Calculated properties

We ran DD-RSH-CAM on Co_Ge in ordered Ge0.25Si0.75 (#115) (an ordered alloy) (remark: unreliable, as a larger cell changes the relaxation energy greatly; this method missed its lab check on levels) and found that its relaxation energy for electron capture in charge state 0 is 0.12 eV.
When the oxygen recoil atom in HfO2 (monoclinic baddeleyite structure, axes a < b < c, β = 99°, bonded to 4 Hf, 192-atom cell at 0 K, kicked along [-0.2 -0.29 -1], 33° from pointing at a bonded neighbour, on a line that passes 0.9 Å from the O atom 2.5 Å ahead, one trajectory after a recoil of 42.8 eV) is calculated with r2SCAN molecular dynamics, the ΔE_pot at 313.28 fs (relative to the pristine crystal) is 20.25 eV, the ΔE_pot at 469.72 fs (relative to the pristine crystal) is 14.81 eV and the ΔE_pot at 702.22 fs (relative to the pristine crystal) is 11.15 eV.